[PBE] Y2TaNbO8 [C2], neutral Y vacancy (site 1 of 2), 24-atom cell, from the pure elements (remark: doubtful: the cell isn't fully relaxed): E_form = 14.3 eV
[r2SCAN] Li7Pb2 [Cmmm], neutral Li vacancy (site 1 of 6), Pb-rich limit, 36-atom supercell: E_form = 0.2 eV
[r²SCAN+D3(BJ)-ATM] Mg4HfTiO8 [C2/m], neutral O vacancy (next to 1 Hf and 3 Mg), relative to the pure elements, supercell of 28 atoms (remark: doubtful: it includes the strain energy of another functional's geometry): E_form = 7.1 eV
[r2SCAN] In2Al2P3As [R3m], neutral In vacancy (next to 4 P), relative to the pure elements, supercell of 32 atoms (remark: doubtful): E_form = 4.4 eV
[rSCAN] Al2Se3 [Cc], neutral Se vacancy (site 2 of 3), 30-atom cell, Al-rich (remark: doubtful: it includes the strain energy of another functional's geometry): E_form = 2.0 eV
[LDA] CeIr2Si2 [P4/nmm], neutral Si vacancy (5-fold site), relative to the pure elements, supercell of 30 atoms: E_form = 4.2 eV
[PBEsol] caesium iodide (CsI) [Fm-3m], neutral Cs vacancy, Cs-rich limit, 32-atom supercell: E_form = 4.5 eV
[PW91] CuPt-ordered InAlP2, neutral P vacancy (next to 1 Al and 3 In), relative to the pure elements, supercell of 28 atoms (remark: doubtful: it includes the strain energy of another functional's geometry): E_form = 2.2 eV
[RPBE] Ge3Si3N8 [R3], neutral O interstitial defect, relative to the pure elements, supercell of 28 atoms (remark: doubtful: it includes the strain energy of another functional's geometry): E_form = 1.2 eV
[PBE] M'-type yttrium orthotantalate, neutral O vacancy (3-fold site), relative to the pure elements, supercell of 24 atoms: E_form = 6.5 eV
[LAK] wurtzite cadmium(II) selenide [P63mc], neutral Cd vacancy, Cd-rich limit, 36-atom supercell (remark: doubtful: it includes the strain energy of another functional's geometry): E_form = 3.9 eV
[LDA] Ge7Si3 [Cm], neutral Ge vacancy (site 6 of 7), 30-atom cell, Si-rich (remark: doubtful: it includes the strain energy of another functional's geometry): E_form = 2.4 eV
[LDA] Ga2Al3P5 [Cm], neutral Ga vacancy (site 1 of 2), relative to the pure elements, supercell of 30 atoms (remark: doubtful: it includes the strain energy of another functional's geometry): E_form = 4.9 eV
[LDA] W2GeSi3 [P2/m], neutral antisite Si on the Ge sublattice, relative to the pure elements, supercell of 24 atoms (remark: doubtful: it includes the strain energy of another functional's geometry): E_form = -0.6 eV
[PBEsol] InGaN2 [P3m1], neutral O interstitial defect, relative to the pure elements, supercell of 36 atoms: E_form = 0.4 eV
[PBEsol] Ga4Al3Sb7 [Cm], neutral Al vacancy (site 3 of 3), relative to the pure elements, supercell of 42 atoms (remark: doubtful): E_form = 2.2 eV
[r2SCAN] Ta3B4 [Immm], neutral B vacancy (9-fold site), B-rich limit, 35-atom supercell: E_form = 1.6 eV
[rev-vdW-DF2] Ge2Sc2Te5 [P-3m1], neutral Cu interstitial defect, relative to the pure elements, supercell of 36 atoms: E_form = 0.7 eV
[SevenNet-l3i5 (machine-learned potential)] hexagonal close-packed iridium, neutral monovacancy, relative to the pure elements, supercell of 36 atoms: E_form = 1.1 eV [lab value: Ir (Fm-3m): vacancy formation energy 1.97 eV]
[r2SCAN] W7Mo [P-4m2], neutral antisite W on the Mo sublattice, Mo-rich limit, 32-atom supercell: E_form = -0.1 eV
[SevenNet-0+D3(BJ) (machine-learned potential)] HgInAlTe4 [I-4], neutral Te-on-In antisite, 35-atom cell, from the pure elements: E_form = 1.2 eV
[RPBE+D3] ZB indium monophosphide, neutral O interstitial defect, In-rich limit, 32-atom supercell (remark: doubtful: it includes the strain energy of another functional's geometry): E_form = -1.0 eV
[PBE] CSi9 [I-4m2], neutral Li interstitial defect, C-rich limit, 50-atom supercell: E_form = 0.0 eV
[PBEsol] cubic Laves phase SrAl2, neutral Sr vacancy, Al-rich limit, 24-atom supercell (remark: doubtful): E_form = 1.3 eV